Compound; Case; Method; Remark; Result
wurtzite GaN with Y on 33.3% of the cation sites; (0001) film at +3% biaxial strain, one quasi-random Ga32Y16N48 cell, lowest unconstrained path found for polarization reversal in 48 formula units; r²SCAN+rVV10; not checked against measurements; switching barrier 48.6 meV per formula unit
wurtzite-type AlN with magnesium substituted on 16.7% and tantalum on 8.33% of the cation sites; (0001) film at +3% biaxial strain, one quasi-random Al36Mg8Ta4N48 cell, uniform polarization reversal through the layered hexagonal structure; DFT (LDA); not checked against measurements; "switching barrier 87.5 meV per formula unit; energy of the reversed state relative to the start, with the dopants left in place 5.7 meV per formula unit; spontaneous polarization (half the charge switched along c) 109.0 μC/cm²"
hafnium-doped wurtzite GaN (18.8% of the cation sites) with 6.25% compensating cation vacancies; stress-free, one quasi-random Ga36Hf9N48 cell, lowest unconstrained path found for polarization reversal in 48 formula units; DFT (r2SCAN); not checked against measurements; switching barrier 63.3 meV per formula unit
polar orthorhombic (Pca21) Hf0.5Zr0.5O2 with B on 12.5% of the cation sites and compensating vacancies on 3.12% of the O sites; stress-free, one quasi-random Hf14Zr14B4O62 cell, lowest unconstrained path found for polarization reversal in 32 formula units; HSE06 on r²SCAN+rVV10 geometries; not checked against measurements; switching barrier 63.4 meV per formula unit
polar orthorhombic (Pca21) Hf0.5Zr0.5O2 with Yb on 6.25% of the cation sites and compensating vacancies on 1.56% of the O sites; stress-free, one quasi-random Hf15Zr15Yb2O63 cell, lowest unconstrained path found for polarization reversal in 32 formula units; HSE06 on r²SCAN+rVV10 geometries; not checked against measurements; switching barrier 39.3 meV per formula unit
Ce-doped polar orthorhombic (Pca2_1) ZrO2 with Ce on 6.25% of cation sites, the dopants filling adjacent cation planes normal to the polar phase's c axis in turn; stress-free, Zr30Ce2O64 cell, uniform polarization reversal through the tetragonal structure; DFT-PBEsol; not checked against measurements; "switching barrier 27.9 meV per formula unit; energy of the reversed state relative to the start, with the dopants left in place 0.0 meV per formula unit; spontaneous polarization (half the charge switched along c) 51.3 μC/cm²"
Mg-doped polar orthorhombic ZrO2 (Pca2₁) with Mg on 3.12% of cation sites and charge-compensating vacancies on 1.56% of O sites; (111) film at -3% biaxial strain, one quasi-random Zr31MgO63 cell, lowest unconstrained path found for polarization reversal in 32 formula units; r²SCAN+rVV10; "not checked against measurements; the path passes a structure below both polar states"; switching barrier 18.9 meV per formula unit
Y-substituted wurtzite Al0.83Sc0.17N (2.08% cation-site substitution); stress-free, one quasi-random Al39Sc8YN48 cell, lowest unconstrained path found for polarization reversal in 48 formula units; DFT (LDA); not checked against measurements; switching barrier 75.8 meV per formula unit
In-substituted wurtzite GaN (16.7% cation-site substitution); stress-free, one quasi-random Ga40In8N48 cell, uniform polarization reversal through the layered hexagonal structure; HSE06 on r²SCAN+rVV10 geometries; not checked against measurements; switching barrier 461.7 meV per formula unit
germanium-doped wurtzite Zn0.67Mg0.33O (2.08% of the cation sites) with 2.08% compensating cation vacancies; stress-free, one quasi-random Zn30Mg16GeO48 cell, uniform polarization reversal through the layered hexagonal structure; HSE06 on r²SCAN+rVV10 geometries; not checked against measurements; switching barrier 56.1 meV per formula unit
polar o-phase (Pca21) HfO2 containing uncompensated O vacancies at a site concentration of 3.12%; (111) film at -2% biaxial strain, Hf32O62 cell, uniform polarization reversal with the polar and spacer layers swapping roles; DFT (LDA); not checked against measurements; "switching barrier 67.0 meV per formula unit; energy of the reversed state relative to the start, with the dopants left in place 9.9 meV per formula unit; spontaneous polarization (half the charge switched along c) 62.0 μC/cm²"
Y-substituted wurtzite GaN (41.7% cation-site substitution); stress-free, one quasi-random Ga28Y20N48 cell, uniform polarization reversal through the layered hexagonal structure; DFT (LDA); not checked against measurements; "switching barrier 165.8 meV per formula unit; energy of the reversed state relative to the start, with the dopants left in place -10.0 meV per formula unit"
wurtzite Al0.67Sc0.33N with Mg on 8.33% of the cation sites and Ti on 8.33% of the cation sites; stress-free, one quasi-random Al24Sc16Ti4Mg4N48 cell, lowest unconstrained path found for polarization reversal in 48 formula units; HSE06 on r²SCAN+rVV10 geometries; not checked against measurements; switching barrier 20.0 meV per formula unit
orthorhombic Pca2₁ Hf0.5Zr0.5O2; (001) film at 0% biaxial strain, one quasi-random Hf16Zr16O64 cell, lowest unconstrained path found for polarization reversal in 32 formula units; DFT (LDA); not checked against measurements; switching barrier 34.7 meV per formula unit
ZrO2 (Pca2₁) doped with Ti at 6.25% of the cation sublattice; stress-free, one quasi-random Zr30Ti2O64 cell, uniform polarization reversal with oxygen crossing the cation planes, through Pbcm; HSE06 on r²SCAN+rVV10 geometries; not checked against measurements; switching barrier 150.4 meV per formula unit
polar orthorhombic (Pca21) HfO2 with La on 12.5% of the cation sites and compensating vacancies on 3.12% of the O sites; stress-free, one quasi-random Hf28La4O62 cell, uniform polarization reversal with oxygen crossing the cation planes, through Pbcm; DFT-PBEsol; "not checked against measurements; includes an atom's hop to another site"; "switching barrier 178.2 meV per formula unit; energy of the reversed state relative to the start, with the dopants left in place 48.6 meV per formula unit; spontaneous polarization (half the charge switched along c) 74.5 μC/cm²"
HfO2 (Pca2₁) doped with Ti at 6.25% of the cation sublattice; (001) film at -1% biaxial strain, one quasi-random Hf30Ti2O64 cell, uniform polarization reversal with the polar and spacer layers swapping roles; DFT (r2SCAN); not checked against measurements; "switching barrier 80.8 meV per formula unit; energy of the reversed state relative to the start, with the dopants left in place 0.0 meV per formula unit; spontaneous polarization (half the charge switched along c) 55.5 μC/cm²"
La-substituted wurtzite Al0.75Sc0.25N (8.33% cation-site substitution); (0001) film at -2% biaxial strain, one quasi-random Al32Sc12La4N48 cell, lowest unconstrained path found for polarization reversal in 48 formula units; DFT-PBEsol; not checked against measurements; switching barrier 57.1 meV per formula unit
Cd-substituted wurtzite ZnO (8.33% cation-site substitution); stress-free, one quasi-random Zn44Cd4O48 cell, lowest unconstrained path found for polarization reversal in 48 formula units; DFT (LDA); not checked against measurements; switching barrier 62.7 meV per formula unit
Gd- and Nb-codoped o-HfO2 (Pca2₁), Gd at 3.12% and Nb at 3.12% of the cation sublattice; stress-free, one quasi-random Hf30GdNbO64 cell, uniform polarization reversal through the tetragonal structure; DFT-PBEsol; not checked against measurements; "switching barrier 69.4 meV per formula unit; energy of the reversed state relative to the start, with the dopants left in place -1.9 meV per formula unit; spontaneous polarization (half the charge switched along c) 54.1 μC/cm²"
polar orthorhombic (Pca21) Hf0.5Zr0.5O2 with Sc on 6.25% of the cation sites, compensating vacancies on 1.56% of the O sites and uncompensated vacancies on 3.12% of the O sites; stress-free, one quasi-random Hf15Zr15Sc2O61 cell, uniform polarization reversal through the tetragonal structure; DFT (LDA); not checked against measurements; "switching barrier 43.1 meV per formula unit; energy of the reversed state relative to the start, with the dopants left in place 11.5 meV per formula unit; spontaneous polarization (half the charge switched along c) 52.7 μC/cm²"
wurtzite AlN with Sc on 16.7% of the cation sites; (0001) film at +1% biaxial strain, one quasi-random Al40Sc8N48 cell, uniform polarization reversal through the layered hexagonal structure; HSE06 on r²SCAN+rVV10 geometries; not checked against measurements; switching barrier 257.3 meV per formula unit
Hf0.5Zr0.5O2 doped with 12.5% V (cation-site basis) in the polar orthorhombic Pca2_1 phase, with 3.12% cation vacancies (cation-site basis) as charge compensation; stress-free, one quasi-random Zr14Hf13V4O64 cell, lowest unconstrained path found for polarization reversal in 32 formula units; DFT (r2SCAN); not checked against measurements; switching barrier 36.4 meV per formula unit
Ca-doped polar orthorhombic Hf0.5Zr0.5O2 (Pca2₁) with Ca on 6.25% of cation sites and charge-compensating vacancies on 3.12% of O sites; stress-free, one quasi-random Hf15Zr15Ca2O62 cell, uniform polarization reversal through the tetragonal structure; HSE06 on r²SCAN+rVV10 geometries; "not checked against measurements; the tetragonal structure is distorted"; switching barrier 45.0 meV per formula unit
B-substituted wurtzite GaN (8.33% cation-site substitution); (0001) film at -3% biaxial strain, one quasi-random Ga44B4N48 cell, lowest unconstrained path found for polarization reversal in 48 formula units; r²SCAN+rVV10; not checked against measurements; switching barrier 129.6 meV per formula unit
Dy-doped polar orthorhombic HfO2 (Pca2₁) with Dy on 12.5% of cation sites and charge-compensating vacancies on 3.12% of O sites; stress-free, one quasi-random Hf28Dy4O62 cell, uniform polarization reversal with the polar and spacer layers swapping roles; HSE06 on r²SCAN+rVV10 geometries; not checked against measurements; switching barrier 46.7 meV per formula unit
polar Pca2₁ Hf0.5Zr0.5O2 with cation-site Sc and anion-site F fractions of 6.25% and 3.12% respectively; stress-free, one quasi-random Hf15Zr15Sc2O62F2 cell, uniform polarization reversal with oxygen crossing the cation planes, through Pbcm; DFT (r2SCAN); not checked against measurements; "switching barrier 151.7 meV per formula unit; energy of the reversed state relative to the start, with the dopants left in place 1.0 meV per formula unit; spontaneous polarization (half the charge switched along c) 66.7 μC/cm²"
polar orthorhombic (Pca21) ZrO2 with Ge on 6.25% of the cation sites; (001) film at -2% biaxial strain, one quasi-random Zr30Ge2O64 cell, uniform polarization reversal with the polar and spacer layers swapping roles; HSE06 on r²SCAN+rVV10 geometries; not checked against measurements; switching barrier 20.2 meV per formula unit
indium-doped wurtzite AlN (8.33% of cation sites) with dopants only in alternate basal planes; stress-free, Al44In4N48 cell, lowest unconstrained path found for polarization reversal in 48 formula units; DFT-PBEsol; not checked against measurements; switching barrier 92.4 meV per formula unit
Y-substituted wurtzite GaN (8.33% cation-site substitution); (0001) film at 0% biaxial strain, one quasi-random Ga44Y4N48 cell, uniform polarization reversal through the layered hexagonal structure; DFT (r2SCAN); not checked against measurements; "switching barrier 499.2 meV per formula unit; energy of the reversed state relative to the start, with the dopants left in place 0.4 meV per formula unit"
Hf0.5Zr0.5O2 (Pca2₁) doped with Ge at 6.25% of the cation sublattice; (001) film at -2% biaxial strain, one quasi-random Hf15Zr15Ge2O64 cell, uniform polarization reversal through the tetragonal structure; DFT (r2SCAN); not checked against measurements; "switching barrier 41.3 meV per formula unit; energy of the reversed state relative to the start, with the dopants left in place 10.5 meV per formula unit; spontaneous polarization (half the charge switched along c) 50.6 μC/cm²"
polar orthorhombic (Pca21) ZrO2 with Gd on 6.25% of the cation sites and compensating vacancies on 1.56% of the O sites; stress-free, one quasi-random Zr30Gd2O63 cell, uniform polarization reversal through the tetragonal structure; DFT-PBEsol; not checked against measurements; "switching barrier 27.9 meV per formula unit; energy of the reversed state relative to the start, with the dopants left in place 14.2 meV per formula unit; spontaneous polarization (half the charge switched along c) 48.6 μC/cm²"